## hydroxylated ZrO2(-111) of the monoclinic phase, with 4.5 bridging OH groups per nm², reaction O-Ti(NMe2)3* + H2O → O-Ti(NMe2)2(OH)* + HNMe2 (co-reactant's ligand exchange; following O-H* + Ti(NMe2)4 → O-Ti(NMe2)3* + HNMe2; the grafted Ti is bonded to two O of the surface), periodic cell with a 1.33 nm² cross section
rev-vdW-DF2//r²SCAN+rVV10 results
remark: not checked against measurements; includes a rearrangement after desorption
desorption energy E_des of the gaseous product: -0.17 eV

## CoH(PF3)4* → CoH(PF3)3* + PF3* on PF3-precovered (2.6 nm⁻²) Co/Si-terminated CoSi(100), simulation cell of 1.56 nm² in the surface plane
harmonic transition-state theory on RPBE//rev-vdW-DF2 results
remark: an earlier saddle may be higher; may be too fast, as any rise to the separated fragments isn't counted; the reactant is unbound in this method, so this means little
log10 of the forward rate coefficient in s⁻¹ at 200 °C: 5.1
log10 of the forward rate coefficient in s⁻¹ at 300 °C: 6.4
log10 of the forward rate coefficient in s⁻¹ at 400 °C: 7.3